Computed values

1. bond scission in CH3OH* to give CH3* and OH* on Mo(321) with a pre-existing C6H6 adlayer of density 1.2 nm⁻², surface cell area 1.67 nm²: optB88-vdW//rev-vdW-DF2 (remark: the same calculation in rev-vdW-DF2 missed its lab check on clean surfaces' barriers) activation energy (Ea) relative to the adsorbed reactant state 0.74 eV, activation energy of the reverse reaction from the separately adsorbed products 2.99 eV
2. the reaction Ir(chd)* → Ir(cyclo[CH2CHCHCHCHCH])* + H* on Ir(211), chd: 1,3-cyclohexadiene: optB88-vdW//rev-vdW-DF2 (remark: the same calculation in rev-vdW-DF2 missed its lab check; the barrier may be far too high, as the path may not begin at the reactant's lowest pose) activation energy (Ea) relative to the adsorbed reactant state 0.45 eV
3. reaction Ru(hfac)2(CO)2* → Ru(hfac)(CO)2* + hfac* on Ru(0001) precovered with 3.8 NH per nm², 1.59 nm² cell, hfac: hexafluoroacetylacetonate: RPBE//rev-vdW-DF2 (remark: DFT didn't follow the whole path; the reactant is unbound in this method, so this means little) activation energy (Ea) relative to the adsorbed reactant state 0.72 eV
4. bond-breaking step CCCCC* → CCC* + C2* on the Al/Cu-terminated (101) slab of θ-CuAl2: RPBE//rev-vdW-DF2 (remark: the surface itself rearranges) activation energy (Ea) relative to the adsorbed reactant state 1.82 eV
5. CH3CH2I* dissociation to CH2CH2I* + H* on Cl/Rh(111) with 6.0 Cl atoms/nm², surface cell area 1.01 nm²: RPBE//rev-vdW-DF2 activation energy (Ea) relative to the adsorbed reactant state 1.69 eV, activation energy of the reverse reaction from the separately adsorbed products 0.50 eV, change in transition-state energy from the clean surface, with both energies relative to the gas 1.78 eV
6. SiH2Cl2(a) → SiH2Cl(a) + Cl(a) on Si-terminated t-WSi2(112) predosed to a coverage of 12.9 O atoms/nm², surface cell area 1.24 nm²: rev-vdW-DF2 (remark: this method missed its lab check on clean surfaces' barriers; the surface itself rearranges; the barrier may be too high, as the path starts above the reactants' lowest state; the layer rearranges into a higher form than its reference, and a lower one may exist; may include a further rebuilding of the surface) activation energy (Ea) relative to the adsorbed reactant state 2.60 eV, activation energy of the reverse reaction from the separately adsorbed products 2.91 eV
7. HfHF* dissociation to HfF* + H* on the HfN(100) surface exposing both Hf and N: r2SCAN+rVV10//rev-vdW-DF2 (remark: the same calculation in rev-vdW-DF2 missed its lab check) activation energy (Ea) relative to the adsorbed reactant state 1.31 eV
8. the reaction SiH4* → SiH3* + H* on Si-terminated tetragonal MoSi2(112) precovered with 9.7 F per nm², 1.24 nm² cell: optB88-vdW//rev-vdW-DF2 (remark: the same calculation in rev-vdW-DF2 missed its lab check on clean surfaces' barriers; the surface itself rearranges; the barrier may be too high, as the path starts above the reactants' lowest state; the layer rearranges into a higher form than its reference, and a lower one may exist; may include a further rebuilding of the surface) activation energy (Ea) relative to the adsorbed reactant state 1.07 eV, activation energy of the reverse reaction from the separately adsorbed products 0.94 eV
9. reaction Al(CH3)ClF* → AlClF* + CH3* on Al-terminated D0₂₃-ZrAl3(110): rev-vdW-DF2 (remark: this method missed its lab check; the top lies below the separated reactants or products) activation energy (Ea) relative to the adsorbed reactant state 0.37 eV, ETS relative to the gas-phase reactant -1.63 eV
10. the reaction Al(N(CH3)2)3* → Al(N(CH3)2)2* + N(CH3)2* on Al/Sc-terminated Al3Sc(111) precovered with 2.0 (MeCp) per nm², 2.03 nm² cell: optB88-vdW//rev-vdW-DF2 (remark: the same calculation in rev-vdW-DF2 missed its lab check on clean surfaces' barriers; the surface itself rearranges) activation energy (Ea) relative to the adsorbed reactant state 0.54 eV, ETS relative to the gas-phase reactant -1.19 eV, change in transition-state energy from the clean surface, with both energies relative to the gas 0.40 eV
11. SiHCl3* → SiHCl2* + Cl* over Si-terminated Mo3Si(110) in the presence of 3.0 CO per nm², surface cell area 1.35 nm²: r2SCAN+rVV10//rev-vdW-DF2 (remark: the same calculation in rev-vdW-DF2 missed its lab check on clean surfaces' barriers; DFT didn't follow the whole path) activation energy (Ea) relative to the adsorbed reactant state 0.12 eV, activation energy of the reverse reaction from the separately adsorbed products 1.00 eV
12. reaction Al(CH3CH(CH2)CH3)3* → Al(CH3CH(CH2)CH3)2* + CH3CH(CH2)CH3* on Al-terminated RuAl(100) precovered with 1.9 Me-amd per nm², 1.61 nm² cell, Me-amd: N,N'-dimethylacetamidinate: r2SCAN+rVV10//rev-vdW-DF2 (remark: the same calculation in rev-vdW-DF2 missed its lab check on clean surfaces' barriers; the barrier may be far too high, as the path may not begin at the reactant's lowest pose; the saddle has no imaginary mode on a rigid slab) activation energy (Ea) relative to the adsorbed reactant state 0.80 eV
13. the reaction Ni(CH3N(CH3)CH2CHN(CH3)CH3)Cl2* → NiCl2* + CH3N(CH3)CH2CHN(CH3)CH3* on Al-terminated NiAl(100): rev-vdW-DF2 (remark: this method missed its lab check; the saddle has no imaginary mode on a rigid slab; an earlier saddle may be higher) activation energy (Ea) relative to the adsorbed reactant state 0.26 eV
14. dissociation of adsorbed C2H6 into 2 adsorbed CH3 on the Si-terminated Mo5Si3(110) surface: rev-vdW-DF2 (remark: this method missed its lab check) activation energy (Ea) relative to the adsorbed reactant state 2.55 eV, ETS relative to the gas-phase reactant 2.31 eV
15. dissociation of adsorbed NiHCl into NiCl* and H* on Al-terminated Ni2Al3(10-11): optB88-vdW//rev-vdW-DF2 (remark: the same calculation in rev-vdW-DF2 missed its lab check) activation energy (Ea) relative to the adsorbed reactant state 0.38 eV
16. the reaction NiCp(NO)* → Ni(cyclo[CCHCHCHCH])(NO)* + H* on Si-terminated NiSi2(111) precovered with 15.6 Si per nm², 1.15 nm² cell: optB88-vdW//rev-vdW-DF2 (remark: the same calculation in rev-vdW-DF2 missed its lab check on clean surfaces' barriers; the surface itself rearranges) activation energy (Ea) relative to the adsorbed reactant state 2.08 eV, ETS relative to the gas-phase reactant 0.31 eV, change in transition-state energy from the clean surface, with both energies relative to the gas 0.71 eV
17. reaction Si2Cl6* → 2 SiCl3* on Si-terminated CoSi2(111) precovered with 2.7 Me-amd per nm², 1.49 nm² cell, Me-amd: N,N'-dimethylacetamidinate: optB88-vdW//rev-vdW-DF2 (remark: the same calculation in rev-vdW-DF2 missed its lab check on clean surfaces' barriers; the layer has a lower arrangement that the search missed; the barrier may be too low, as DFT didn't follow the whole path) activation energy (Ea) relative to the adsorbed reactant state 0.63 eV, ETS relative to the gas-phase reactant -0.17 eV
18. reaction Ni(dmap)2* → Ni(dmap)* + dmap* on Ni/Si-terminated NiSi(111) precovered with 2.6 Si per nm², 1.54 nm² cell, dmap: 1-dimethylamino-2-propoxide: optB88-vdW//rev-vdW-DF2 (remark: the same calculation in rev-vdW-DF2 missed its lab check on clean surfaces' barriers; the path may rise further; only an estimate, as no saddle converged) activation energy (Ea) relative to the adsorbed reactant state 0.16 eV, ETS relative to the gas-phase reactant -1.88 eV
19. the reaction SiH3Cl* → SiH3* + Cl* on Si-terminated TaSi2(10-12) precovered with 7.9 CH3 per nm², 1.53 nm² cell: r2SCAN+rVV10//rev-vdW-DF2 (remark: the same calculation in rev-vdW-DF2 missed its lab check on clean surfaces' barriers; the surface itself rearranges; an adsorbed state may be short-lived; it may split as it lands; the layer has a lower arrangement that the search missed; the barrier may be far too high, as the path may not begin at the reactant's lowest pose; the saddle has no imaginary mode on a rigid slab; further bonds break past the saddle) activation energy (Ea) relative to the adsorbed reactant state 1.15 eV
20. CH3O* → HCHO* + H* on Al/Cu-terminated η2-CuAl(001) (axes b < c < a): r2SCAN+rVV10//rev-vdW-DF2 (remark: the same calculation in rev-vdW-DF2 missed its lab check) activation energy (Ea) relative to the adsorbed reactant state 1.42 eV